Crystal, Case, Functional, Remark, "Core-level Zn 2p3/2 binding energy (from the vacuum level of the adsorbate-free surface, calibrated to one measured line) [eV]"
clean (10-10) surface of wurtzite ZnO, "surface Zn atom (bonded to H and 2 O; 0.3 Å above the adsorbate-free surface's top heavy atom) beside reacted Si2H6 (split into H4Si2 (on O and Zn) and 2 × H (on Zn)), areal coverage of 0.75 per square nanometer", PBEsol ΔSCF on r2SCAN+rVV10 geometries, "its lab check passed, but had no case like this; its calibration, in a metal, may not carry over; other products may be lower", 1026.50